DFT results

Crystal & Symmetry & Case & Functional & Remark & Electron affinity χ [eV] & observed \\
\hline
γ-GaSe & R3m, rhombohedral & ultrathin sheet, number of layers: 1 & PBE+D3(BJ) & - & 3.8 & GaSe (phase not stated): electron affinity = 3.35 eV \\
(010)-oriented Rb2Pd3Se4 surface & Fddd, orthorhombic & 5.5-Å-thick slab & DFT-r2SCAN & - & 3.4 & - \\
(11-20)-oriented AlVC2 surface & R3m, rhombohedral & 4.9-Å-thick slab & DFT-PBEsol & - & 4.0 & - \\
(11-20)-oriented rhombohedral perovskite LaAlO3 surface & - & 8.1-Å-thick slab & DFT-PBE & - & 2.4 & - \\
(11-20)-oriented ordered Cd0.5Zn0.5S surface & P3m1, trigonal & 3.9-Å-thick slab & WC & - & 3.2 & - \\
zinc-blende InP & F-43m & (110) surface, 12.6 Å film & DFT-PBE & - & 4.2 & electron affinity = 4.38 eV (single crystal, (110) face, photoelectric threshold minus gap) \\
Sb2OS2 & - & sheet & DFT-PBEsol & - & 3.5 & - \\
(001)-oriented BaS2 surface & Cmcm, orthorhombic & 12.0-Å-thick slab & PBE+D3(BJ) & - & 2.9 & - \\
(010)-oriented Si2N2O surface & Cmc2_1, orthorhombic & 11.1-Å-thick slab & DFT-HSE06 & - & 3.1 & - \\
(11-20)-oriented SnCSi6 surface & R3m, rhombohedral & 3.7-Å-thick slab & DFT (LDA) & - & 4.6 & - \\
(001)-oriented tetragonal scheelite BiVO4 surface & - & 8.8-Å-thick slab & DFT-PBE & - & 5.3 & - \\
(10-11)-oriented ilmenite-type NaNbO3 surface & R-3, rhombohedral & 13.4-Å-thick slab & DFT-r2SCAN & - & 2.6 & - \\
(110)-oriented BN surface & F-43m, cubic & 7.6-Å-thick slab & DFT-PBE & - & 4.2 & BN (cubic, F-43m): electron affinity = -0.3 eV \\
(10-10)-oriented wurtzite InAs surface & - & 14.9-Å-thick slab & DFT-PBEsol & - & 4.5 & InAs (phase not stated): electron affinity = 4.9 eV (vacuum-cleaved surface) \\
(110)-oriented RbBr surface & Pm-3m, cubic & 11.2-Å-thick slab & PBE+D3(BJ) & - & 1.3 & - \\
(010)-oriented Sc4AlInN6 surface & C2/m, monoclinic & 9.4-Å-thick slab & HSEsol & - & 2.0 & - \\
(10-11)-oriented hexagonal La2O2S surface & - & 12.4-Å-thick slab & PBEsol+D3(BJ) & - & 2.0 & - \\
(111)-oriented alpha-Sn surface & - & film thickness: 11.3 Å, termination: H & DFT-PBE & - & 4.3 & - \\
(100)-oriented orthorhombic MgGeN2 surface & Pna2_1, orthorhombic & 8.2-Å-thick slab & DFT-PBEsol & - & 3.5 & - \\
Mg2ZnO3 & Immm & (001) surface, 9.1 Å film & DFT (LDA) & - & 3.4 & - \\
(100)-oriented ordered AlP0.4As0.6 surface & I-4m2, tetragonal & 4.0-Å-thick slab & r2SCAN+rVV10 & - & 3.7 & - \\
InGa2Al3Te6 & - & ultrathin sheet & DFT-PBE & doubtful & 3.4 & - \\
zinc-blende CdS & F-43m & (110) surface, 16.5 Å film & PBE+D3(BJ) & - & 4.6 & CdS (P63mc): electron affinity = 4.5 eV \\
SnGePCl & Pmn2_1, orthorhombic & ultrathin sheet, number of layers: 1 & PBE+D2 & - & 4.5 & - \\